First-principles data

| Compound | Space group | System | Theory | Remark | Result |
|---|---|---|---|---|---|
| SrMg2Ti2O7 | Imm2 | neutral Ti vacancy, 24-atom cell | PBEsol | doubtful: the moment doesn't fit the electron count, so bands are partly filled on this k-mesh | net spin moment of the cell 3.875 μB; largest spin moment on one atom 0.600 μB |
| V4Cr4Mo intermetallic | Cm | - | r2SCAN | - | density 7.455 g/cm³; mean distance to the nearest neighbour 2.483 Å; lattice constant a 8.928 Å; lattice constant b 4.095 Å; lattice constant c 7.610 Å; β of the conventional cell 125.6 ° |